First-principles data

formula  space group  system  method  result
tetragonal Ti2W  I4/mmm  neutral interstitial boron (B_i), supercell size: 27 atoms, chemical potential limit: Ti-rich  r2SCAN  E_form -0.1 eV
orthorhombic CuRhSnSe4  Imma  -  r2SCAN  unit-cell parameter a 7.562 Å; b lattice parameter 7.583 Å; c 10.63 Å